First-principles data

1. IrCoCaSi2 [I-4m2]: r²SCAN relative increase in electrical resistivity with temperature at room temperature 0.40 % per K, ρ(77 K) 1.3 μΩ-cm, resistivity of a 8 nm nanowire along the most favorable of the three axes at room temperature 23 μΩ-cm, current-weighted electron mean free path at room temperature 15 nm, transport relaxation time τ_tr (Drude model, 300 K) 22 fs, electronic thermal conductivity κ_e at room temperature estimated using the Wiedemann-Franz law 62 W m-1 K-1